Simulation summary

Ba3Fe3TaSi2O14 in P321
functional: HSE06 hybrid DFT
theoretical direct gap E_g^dir: 4.30 eV